DFT results

YAl, film, in (001) orientation,, about 11 Å thick
functional: MGGAC
computed VBM–CBM gap: 0.0 eV

Ir [R-3m], (0001) surface, 13.3 Å film
functional: HSE06
computed VBM–CBM gap: 0.0 eV
experiment: bulk Ir (fcc, Fm-3m): band gap 0 eV (a metal, no gap)

Sr2OTe [Cmcm], (110) surface, 16.2 Å film
functional: HISS+SOC
computed VBM–CBM gap: 2.6 eV

W2MoS4Te2 [#8]
functional: SG4
computed VBM–CBM gap: 0.8 eV

HfFe2Ge(1 1 0) slab [#225], 12.5 Å film
functional: r²SCAN
computed VBM–CBM gap: 0.0 eV

Rb2KAt3(11-20) slab [#164], 10.4 Å film
functional: HISS
computed VBM–CBM gap: 4.0 eV

PtSeO4 [#63]
functional: r²SCAN
computed VBM–CBM gap: 0.4 eV

BaPtNiAl5(1 0 0) slab [#44], 10.3 Å film
functional: HSE06
computed VBM–CBM gap: 0.0 eV

KYSiS4 [#4]
functional: GW (G0W0@r2SCAN)
computed VBM–CBM gap: 4.7 eV

BaScP [#129]
functional: HSE06
computed VBM–CBM gap: 0.0 eV

Cs2InCrI6(1 1 0) slab [#225], 12.5 Å film
functional: HSE06
remark: not the ground state
computed VBM–CBM gap: 0.9 eV

CaMg2Cu2(1 1 0) slab [#36], 8.1 Å film
functional: HLE17
computed VBM–CBM gap: 0.0 eV